Calculated properties

We ran r²SCAN+rVV10//rev-vdW-DF2 on an Al(CH3)3 surface species on the mixed Al–Ni termination of NiAl(110) with cyclopentadienyl (Cp) preadsorbed at an areal density of 3.7 nm⁻² (1.64 nm² cell) (remark: the same calculation in rev-vdW-DF2 missed its lab check on clean surfaces; it may split as it lands) and found that its adsorption energy ΔE_ads (exothermic negative) is -0.76 eV.